Within HSE, TiRuO4 (Cc) is found to have a mean altermagnetic spin-splitting energy calculated with the HSE06 hybrid functional of 0.050 eV.

Within a test of r²SCAN+U's magnetic order (no splitting calculated), NiMoO3 (R3c) (remark: not an altermagnet) is found to have a mean altermagnetic spin-splitting energy calculated with the HSE06 hybrid functional of 0.000 eV.

Within HSE, WFeMnBa$_{4}$SbO$_{12}$ (P4$_{2}$mc) is found to have a mean altermagnetic spin-splitting energy calculated with the HSE06 hybrid functional of 0.178 eV.

Within HSE, Cr$_{2}$PdRb$_{2}$Te$_{2}$Se$_{2}$ (Fmm2) is found to have a mean altermagnetic spin-splitting energy calculated with the HSE06 hybrid functional of 0.109 eV.